crystal, space group, case, functional, remark, result, experiment
SrCa3Pd4In2, "P1, no. 1", -, SevenNet-0 (machine-learned potential), -, shear modulus (Hill average) 14.49 GPa; Young's modulus (Hill average) 39.91 GPa; highest zone-centre vibration of the computed cell 163.2 cm⁻¹; energy of mixing from Sr2Pd2In and Ca2Pd2In in the C2/c structure 5.273 meV/atom; Poisson's ratio (Hill average) 0.377; longitudinal speed of sound in a polycrystal 3.525 km/s, -
ordered Sn0.25Si0.75, "R3m, no. 160", -, PBE, -, volume 24.0 Å³ per atom, -
Au2InGa2, "P6_3/mmc, no. 194", "neutral antisite gold on the indium sublattice, 30-atom host supercell, chemical potentials taken from the elemental phases", PBE, -, formation energy 0.63 eV, -
ZrSnS4, "Imma, no. 74", "(110) face, 5.1 Å thick film", LDA, -, surface energy 0.51 J/m², -
TaW, -, "slab cut parallel to the (100) plane, thickness of about 8 Å, with substitution of the outermost Ta by Ti", PBE, -, mean distance to the nearest neighbour 2.689 Å; height between the outermost atoms 6.290 Å; distance from a replaced site to the nearest atom of the rest of the film 2.721 Å, -
TaWCo6, "P-6m2, no. 187", -, SevenNet-l3i5 (machine-learned potential), -, formation energy -0.23 eV per atom, -
4H-SnS2, -, "two-dimensional structure, 1-layer", PBEsol+D3, -, ionization energy 6.67 eV, "SnS2 (P-3m1): ionisation energy 6.44 eV (single crystal, 300 K, slight surface contamination, possible band bending, XPS)"
rock-salt HfC, Fm-3m, "(110) surface, 4.8 Å film", PBE, -, density of states within about 0.2 eV of the Fermi level 0.471 states/eV per atom, -
Li2HfMoO6, R3, "neutral Li vacancy (3-fold site), 40-atom cell", PBEsol, -, net spin moment of the cell 0.999 μB; largest spin moment on one atom 0.106 μB, -
Al4P2AsSb, "R3m, no. 160", "(11-20) face, 6.1 Å thick film", PBE, doubtful: the gap is so narrow that the bands may be crossed or inverted, theoretical band gap 0.09 eV, -
LaTiGe2, "Cmcm, no. 63", "(001) face, 10.4 Å thick film", r2SCAN, -, density of states within about 0.2 eV of the Fermi level 0.913 states/eV per atom, -
Ti2InC, P63/mmc, -, PBE, -, volume 15.2 Å³ per atom, -